Computed values

NiCu3Al4 in P4/mmm | r2SCAN | average QTAIM atomic volume of Ni: 18.4 Å^3 | average QTAIM atomic volume of Cu: 17.8 Å^3 | average QTAIM atomic volume of Al: 7.2 Å^3
InMgRbO3 in Cmcm | HSE06 | computed band gap: 3.58 eV
Al2CoS4 in Fd-3m | HSE06 | computed minimum direct energy gap: 2.65 eV
WTa3Ba2O12 in R-3m | HSE06 | computed band gap: 1.70 eV